First-principles data

crystal	space group	measured	functional	polycrystalline transverse sound velocity [km/s]	Debye temperature derived from elastic moduli [K]
ZrO2	Pca21	ZrO2 (phase not stated): transverse speed of sound = 3660 m/s (ceramic, sample density 5.70 g/cm3)	PBEsol	4.151	615.2
open-framework Si (Si24)	Cmcm	Si (3-layer polytype, Fd-3m): Debye temperature = 625 K (calorimetric, fitted where Cm = half of 3R); Si (Fd-3m): transverse speed of sound = 5.34 km/s	spline MEAM (force field)	4.633	559.3